We ran hybrid DFT (HSE06) on Ti3STe5 (P3m1) (remark: doubtful: it includes the strain energy of another functional's geometry) and found that its E_f is -0.92 eV per atom. We ran DFT (LDA) on Mo2TiSi2C5 (R3m) and found that its E_f is 0.10 eV per atom. We ran DFT (LDA) on Pd3VTi4 (P4/mmm) (remark: doubtful: it includes the strain energy of another functional's geometry) and found that its E_f is -0.41 eV per atom. When Al2GaB2As5 (R3m) is calculated with revTPSS (remark: doubtful: it includes the strain energy of another functional's geometry), the E_f is -0.05 eV per atom. When Nb3HfP4 (Pm-3m) is calculated with r2SCAN-L, the E_f is -0.80 eV per atom. We ran BEEF-vdW on TaVCN (P-6m2) and found that its E_f is -0.63 eV per atom. When ordered ScSb0.2As0.8 (Immm) is calculated with DFT (LDA) (remark: doubtful: it includes the strain energy of another functional's geometry), the E_f is -1.36 eV per atom. When ordered AlAs0.8Sb0.2 (I-4) is calculated with r2SCAN+rVV10 (remark: doubtful: it includes the strain energy of another functional's geometry), the E_f is -0.52 eV per atom. We ran DFT (r2SCAN) on ordered Cs0.2K0.4Na0.4H (C2/m) and found that its E_f is -0.22 eV per atom. When Y2ScInN4 (Cmmm) is calculated with rVV10, the E_f is -1.33 eV per atom. We ran DFT (PBEsol) on B2Sc3N5 (R3m) and found that its E_f is -0.88 eV per atom. We ran MACE-MPA-0 (machine-learned potential) on NbLaCa2O6 (I4/m) and found that its E_f is -3.04 eV per atom. When PbSn3SSe2Te (Pmm2) is calculated with PET-OMat-S (machine-learned potential), the E_f is -0.41 eV per atom. When CdPbSe2 (Pmc21) is calculated with DFT (LDA) (remark: doubtful: it includes the strain energy of another functional's geometry), the E_f is -0.38 eV per atom. We ran DFT (PBEsol) on CaSr3SO3 (Pm-3m) and found that its E_f is -2.41 eV per atom. We ran PBEsol+D3(BJ) on ordered Zn0.5Hg0.5Sn0.5Ge0.5P2 (I-4) and found that its E_f is -0.06 eV per atom. When Rh2LaB2N (I4/mmm) is calculated with hybrid DFT (HSE06) (remark: doubtful: it includes the strain energy of another functional's geometry), the E_f is -1.10 eV per atom. When Cu4ZrMg (F-43m) is calculated with hybrid DFT (HSE06) (remark: doubtful: it includes the strain energy of another functional's geometry), the E_f is -0.11 eV per atom. We ran OFR2 on KNaLiAs (R3m) and found that its E_f is -0.50 eV per atom. When Ti2HfScN4 (P2/m) is calculated with WC (remark: doubtful: it includes the strain energy of another functional's geometry), the E_f is -2.25 eV per atom. We ran rev-vdW-DF2 on MoTiS2Te2 (P3m1) (remark: doubtful: it includes the strain energy of another functional's geometry) and found that its E_f is -0.77 eV per atom. We ran DFT (LDA) on ordered Cd0.6Zn0.4S0.2Te0.8 (Cm) (remark: doubtful: it includes the strain energy of another functional's geometry) and found that its E_f is -0.41 eV per atom. We ran DFT (LDA) on AgSi (P21/m) (remark: doubtful: it includes the strain energy of another functional's geometry) and found that its E_f is 0.27 eV per atom. When InCu2BTe2Se2 (P1) is calculated with DFT (PBEsol), the E_f is -0.11 eV per atom. We ran r2SCAN+SOC on ordered Sc2Mo0.5W0.5N4 (F222) and found that its E_f is -1.31 eV per atom. We ran MACE-MPA-0 (machine-learned potential) on MgPb4S4Se (R-3m) and found that its E_f is -0.68 eV per atom. When AuNiO2 (P63/mmc) is calculated with DFT (PBEsol), the E_f is -0.60 eV per atom. We ran BEEF-vdW on InAt3 (C2/m) and found that its E_f is -0.62 eV per atom. We ran DFT (r2SCAN) on V2NbTaC3 (R3m) and found that its E_f is -0.56 eV per atom. When MgInCu4 (F-43m) is calculated with hybrid DFT (HSE06), the E_f is -0.14 eV per atom. We ran SevenNet-l3i5 (machine-learned potential) on SrTiP2O8 (P-3) and found that its E_f is -2.70 eV per atom. We ran rMS-RPBEl on NiCrP (P-62m) and found that its E_f is -0.52 eV per atom.